formula & space group & case & theory & remark & result \\
\hline
BaAgSi & - & (11-20) film, about 11 Å thick (on the ordered crystal's own axes), with Zn for the outermost Ag & DFT (PBEsol) & - & N(E) within ~0.2 eV of EF 0.576 states/eV per atom \\
IrLaZn & - & (11-20)-oriented film, about 11 Å thick, with Pt for the outermost Ir & r2SCAN meta-GGA & - & N(E) within ~0.2 eV of EF 0.627 states/eV per atom \\
BiIrSc & F-43m & (110) facet, 4.5 Å film & DFT (PBEsol) & - & N(E) within ~0.2 eV of EF 1.025 states/eV per atom \\
GaGeY & P3m1 & (11-20) facet, 10.3 Å film & r²SCAN+D3(BJ)-ATM & doubtful: the cell's symmetry or starting geometry may have kept it from a lower structure & N(E) within ~0.2 eV of EF 0.358 states/eV per atom \\
Cr2W & - & (001)-oriented film, about 13 Å thick, with V for the outermost Cr & r2SCAN meta-GGA & doubtful & N(E) within ~0.2 eV of EF 0.544 states/eV per atom; degree of spin polarisation around EF 33.88 %; maximum site-projected spin moment 1.816 μ_B \\
AuPdSn & I4mm & - & DFT-LDA & - & N(E) within ~0.2 eV of EF 0.379 states/eV per atom; average vF 8.983 10⁵ m/s \\
Cr3Pd7 & C2/m & - & DFT (PBEsol) & not the ground state & N(E) within ~0.2 eV of EF 1.173 states/eV per atom; degree of spin polarisation around EF 65.39 %; Voigt–Reuss–Hill shear modulus 78.95 GPa; modulus of elasticity (Hill average) 206.6 GPa; maximum site-projected spin moment 2.950 μ_B; Poisson's ratio from the Hill-averaged bulk and shear moduli 0.308 \\
AuLa8Zn2 & C2/m & (110) facet, 10.0 Å film & r²SCAN+D3(BJ) & - & N(E) within ~0.2 eV of EF 1.218 states/eV per atom \\
MgLaAgIn & F-43m & (110) surface, 12.9 Å film & DFT (PBEsol) & - & N(E) within ~0.2 eV of EF 0.582 states/eV per atom \\
Mg3PtAu2 & P4/mmm & (101) surface, 6.0 Å film & DFT (PBEsol) & - & N(E) within ~0.2 eV of EF 0.369 states/eV per atom \\
V3N2 & R-3c & - & OFR2 & - & N(E) within ~0.2 eV of EF 0.710 states/eV per atom \\
MgNi2Sc3 & P4/mmm & (110) facet, 8.9 Å film & DFT (PBEsol) & - & N(E) within ~0.2 eV of EF 0.829 states/eV per atom \\
K2O4PtRb & I-4m2 & (100) facet, 9.5 Å film & r²SCAN+D3(BJ)-ATM & - & N(E) within ~0.2 eV of EF 1.414 states/eV per atom \\
F6RbTe & - & (11-20)-oriented film, about 8 Å thick (on the ordered crystal's own axes), with Br for the outermost F & SOGGA & - & N(E) within ~0.2 eV of EF 0.144 states/eV per atom \\
C4Nb2Ti3 & C2/m & (001) facet, 13.1 Å film & r²SCAN+SOC & - & N(E) within ~0.2 eV of EF 0.499 states/eV per atom \\
MnFeGa & I4mm & (110) surface, 7.3 Å film & r2SCAN meta-GGA & - & N(E) within ~0.2 eV of EF 0.417 states/eV per atom; degree of spin polarisation around EF -13.91 %; maximum site-projected spin moment 4.139 μ_B \\
AlPdZr2 & - & (110)-oriented film, about 11 Å thick, with Si for the outermost Al & HISS & - & N(E) within ~0.2 eV of EF 0.556 states/eV per atom \\
BaInPd & C2/m & (010) facet, 9.5 Å film & DFT-LDA & - & N(E) within ~0.2 eV of EF 0.653 states/eV per atom \\
Au2Bi3 & P63/mmc & (0001) facet, 6.7 Å film & r²SCAN+SOC & doubtful & N(E) within ~0.2 eV of EF 0.544 states/eV per atom \\
Mo8Ru & I4/mmm & (110) facet, 6.6 Å film & HISS & - & N(E) within ~0.2 eV of EF 0.698 states/eV per atom \\
InMgPt & - & (100)-oriented film, about 14 Å thick, with Al for the outermost In & r2SCAN meta-GGA & - & N(E) within ~0.2 eV of EF 0.236 states/eV per atom \\
CHf2NZr2 & Cmmm & (100) facet, 3.8 Å film & GAM & - & N(E) within ~0.2 eV of EF 1.077 states/eV per atom \\
AgInTi & P63/mmc & (11-20) facet, 4.6 Å film & r2SCAN meta-GGA & - & N(E) within ~0.2 eV of EF 1.008 states/eV per atom \\
CaY2Au3 & P4/mmm & - & HSE06 hybrid DFT & - & N(E) within ~0.2 eV of EF 0.555 states/eV per atom \\
Co3Mo2Si4 & Imm2 & (010) facet, 11.6 Å film & optPBE-vdW & - & N(E) within ~0.2 eV of EF 0.414 states/eV per atom \\
D019 Ir3Mo & - & (0001) facet, 4.4 Å film & mBEEF & - & N(E) within ~0.2 eV of EF 1.090 states/eV per atom \\
Ge3NiY & Cmmm & - & r2SCAN meta-GGA & - & N(E) within ~0.2 eV of EF 0.263 states/eV per atom \\
Mo2AsS2 & P21/m & (010) surface, 7.9 Å film & HSE06 hybrid DFT & - & N(E) within ~0.2 eV of EF 0.225 states/eV per atom \\
Al2AuZr & Cmcm & (010) facet, 15.3 Å film & r²SCAN+SOC & - & N(E) within ~0.2 eV of EF 0.580 states/eV per atom \\
IrSn4 & - & (100)-oriented film, about 13 Å thick, with Ge for the outermost Sn & HSE06 hybrid DFT & - & N(E) within ~0.2 eV of EF 0.340 states/eV per atom \\
GeTiV & Pnma & (001) facet, 16.0 Å film & OFR2 & - & N(E) within ~0.2 eV of EF 0.790 states/eV per atom \\
Mn2Pt5Zn & Pbam & (100) facet, 8.1 Å film & DFT (PBEsol) & - & N(E) within ~0.2 eV of EF 0.768 states/eV per atom; degree of spin polarisation around EF 21.32 %; maximum site-projected spin moment 4.029 μ_B \\